Calculated properties

When AgBO2 [I-42d] is calculated with HSE06, the m_e* is 0.48 mₑ.

When orthorhombic ordered FrMnBr2.5Cl0.5 [Amm2] is calculated with GGA-PBEsol (remark: not the ground state), the m_e* is 1.43 mₑ.

We ran GGA-PBEsol on monoclinic CaSrBaS3 [C2/m] (remark: doubtful) and found that its m_e* is 0.42 mₑ.

We ran vdW-DF-cx on monoclinic InRb2CsCl4 [P2/m] and found that its m_e* is 0.70 mₑ.